We ran HSE on monoclinic Hg3NI3 (No. 6) and found that its computed Eg^dir is 0.726 eV.